[LDA] HfSSe (space group P3m1, #156), freestanding sheet, layer number N = 1 (remark: doubtful): conduction band minimum below the vacuum level = 5.16 eV
[PBE] AgAu3In (space group P3m1, #156), neutral gold-site vacancy (next to 3 Ag, 6 Au and 2 In), supercell size: 30 atoms: mean radial displacement of the defect's first coordination shell (positive outward) = -0.134 Å, maximum atomic displacement in the host lattice = 0.520 Å
[PBEsol] GeNiTi (space group Pnma, #62), (001) facet, 14.1-Å-thick slab: electron work function = 3.92 eV
[r2SCAN] Pt4GeSi (space group C2/m): lattice parameter a = 7.290 Å, unit-cell edge length b = 3.951 Å, c lattice constant = 7.318 Å